Simulation summary

At the r²SCAN+U level, MnSnO(PO₄) in P1̄, triclinic shows a modulus of the Mn atomic spin moment with SO coupling of 4.21 μB. At the DFT (r2SCAN) level, VFe₅Pt₆ in Cmmm, orthorhombic shows a modulus of the V atomic spin moment with SO coupling of 1.70 μB, a modulus of the Fe atomic spin moment with SO coupling of 3.25 μB, a modulus of the Pt atomic spin moment with SO coupling of 0.32 μB and a total spin moment M_spin with spin–orbit coupling (SOC) of 15.59 μB per formula unit. At the DFT (r2SCAN) level, U₂VS₆ in P2₁/c, monoclinic shows a modulus of the U atomic spin moment with SO coupling of 1.61 μB, a modulus of the V atomic spin moment with SO coupling of 1.39 μB and a total spin moment M_spin with spin–orbit coupling (SOC) of 4.76 μB per formula unit. According to DFT (r2SCAN), Bi₂AmO₄Br in P4/mmm, tetragonal has a modulus of the Am atomic spin moment with SO coupling of 5.31 μB. According to r²SCAN+rVV10, CsRhPuS₃ in P2₁/m, monoclinic has a modulus of the Rh atomic spin moment with SO coupling of 0.26 μB and a modulus of the Pu atomic spin moment with SO coupling of 4.15 μB. At the DFT (r2SCAN) level, Ra2GdBiO6 in R-3 shows a modulus of the Gd atomic spin moment with SO coupling of 6.80 μB. According to r²SCAN+U+rVV10, Tl₂MgMnBr₆ in P2₁/c, monoclinic has a modulus of the Mn atomic spin moment with SO coupling of 4.55 μB. At the DFT (r2SCAN) level, Ru₂PdPt₉ in P4/mmm, tetragonal shows a modulus of the Ru atomic spin moment with SO coupling of 1.73 μB. At the DFT (r2SCAN) level, U₆ON₅ in C2/m, monoclinic shows a modulus of the U atomic spin moment with SO coupling of 1.43 μB. At the DFT (r2SCAN) level, V2RuPt8 in C2/m shows a modulus of the V atomic spin moment with SO coupling of 1.18 μB, a modulus of the Ru atomic spin moment with SO coupling of 1.20 μB, a modulus of the Pt atomic spin moment with SO coupling of 0.11 μB and a total spin moment M_spin with spin–orbit coupling (SOC) of 0.56 μB per formula unit. According to DFT (r2SCAN), Ag₂PbRhF₈ in P2/m, monoclinic has a modulus of the Ag atomic spin moment with SO coupling of 0.19 μB, a modulus of the Rh atomic spin moment with SO coupling of 0.25 μB and a total spin moment M_spin with spin–orbit coupling (SOC) of 0.96 μB per formula unit. At the r²SCAN+U+rVV10 level, NaTl₂TiCl₆ in P1̄, triclinic shows a modulus of the Ti atomic spin moment with SO coupling of 0.83 μB. According to r²SCAN+rVV10, K3PbNp3S8 in R-3m has a modulus of the Np atomic spin moment with SO coupling of 3.04 μB and a total spin moment M_spin with spin–orbit coupling (SOC) of 9.59 μB per formula unit. At the r²SCAN+rVV10 level, CuUI₆ in C2, monoclinic shows a modulus of the U atomic spin moment with SO coupling of 1.35 μB. At the DFT (r2SCAN) level, Ag2Cr3TaS8 in P2221 shows a modulus of the Cr atomic spin moment with SO coupling of 2.78 μB and a total spin moment M_spin with spin–orbit coupling (SOC) of 8.95 μB per formula unit. According to DFT (r2SCAN), WCrIr₂ in Pmm2, orthorhombic has a modulus of the Cr atomic spin moment with SO coupling of 2.55 μB. At the DFT (r2SCAN) level, Zr₂VAuN in P4/mmm, tetragonal shows a modulus of the V atomic spin moment with SO coupling of 1.52 μB. At the r²SCAN+U level, Ba₃PbFe₂O₉ in P3̄m1, trigonal shows a modulus of the Fe atomic spin moment with SO coupling of 3.57 μB and a total spin moment M_spin with spin–orbit coupling (SOC) of 8.00 μB per formula unit. At the DFT (r2SCAN) level, Ni₃Rh₃Ir₂ in C2/m, monoclinic shows a modulus of the Ir atomic spin moment with SO coupling of 0.22 μB and a total spin moment M_spin with spin–orbit coupling (SOC) of 3.57 μB per formula unit. At the DFT (r2SCAN) level, Ba₄YRe₂O₁₂ in R3̄m, rhombohedral shows a modulus of the Re atomic spin moment with SO coupling of 0.19 μB and a total spin moment M_spin with spin–orbit coupling (SOC) of 0.93 μB per formula unit. According to DFT (r2SCAN), ZnPuF6 in Fm-3m has a modulus of the Pu atomic spin moment with SO coupling of 3.34 μB. At the r²SCAN+rVV10 level, RbMnPu₂Se₄ in Cmcm, orthorhombic shows a modulus of the Mn atomic spin moment with SO coupling of 4.06 μB, a modulus of the Pu atomic spin moment with SO coupling of 4.81 μB and a total spin moment M_spin with spin–orbit coupling (SOC) of 5.71 μB per formula unit. According to r²SCAN+rVV10, RbAmTe₂ in R3̄m, rhombohedral has a modulus of the Am atomic spin moment with SO coupling of 6.00 μB, a modulus of the Te atomic spin moment with SO coupling of 0.14 μB and a total spin moment M_spin with spin–orbit coupling (SOC) of 5.89 μB per formula unit. According to DFT (r2SCAN), Ti₂AuSn in P4/mmm, tetragonal has a modulus of the Ti atomic spin moment with SO coupling of 1.06 μB. At the r²SCAN+U+rVV10 level, TlSr₂MnCl₈ in P2/m, monoclinic shows a modulus of the Mn atomic spin moment with SO coupling of 3.77 μB. According to DFT (r2SCAN), Fe2IrPd2Pt2 in C2/m has a modulus of the Fe atomic spin moment with SO coupling of 3.41 μB, a modulus of the Ir atomic spin moment with SO coupling of 0.67 μB, a modulus of the Pd atomic spin moment with SO coupling of 0.27 μB, a modulus of the Pt atomic spin moment with SO coupling of 0.33 μB and a total spin moment M_spin with spin–orbit coupling (SOC) of 8.44 μB per formula unit. According to r²SCAN+rVV10, Rb₂CeUS₄ in P2/m, monoclinic has a modulus of the Ce atomic spin moment with SO coupling of 1.04 μB, a modulus of the U atomic spin moment with SO coupling of 2.41 μB and a total spin moment M_spin with spin–orbit coupling (SOC) of 3.88 μB per formula unit. At the r²SCAN+U+rVV10 level, K₂MnI₄ in P2₁/m, monoclinic shows a modulus of the Mn atomic spin moment with SO coupling of 4.49 μB. According to DFT (r2SCAN), MnCuAu2 in Fm-3m has a modulus of the Mn atomic spin moment with SO coupling of 4.17 μB. According to r²SCAN+U, TlMn(PO₄)₂ in R3̄, rhombohedral has a modulus of the Mn atomic spin moment with SO coupling of 2.59 μB and a total spin moment M_spin with spin–orbit coupling (SOC) of 2.75 μB per formula unit. According to DFT (r2SCAN), NpMn₂ in Fd3̄m, cubic has a modulus of the Np atomic spin moment with SO coupling of 3.86 μB, a modulus of the Mn atomic spin moment with SO coupling of 3.30 μB and a total spin moment M_spin with spin–orbit coupling (SOC) of 2.00 μB per formula unit. According to DFT (r2SCAN), ScTa2Fe3 in P4/mmm has a modulus of the Fe atomic spin moment with SO coupling of 1.37 μB.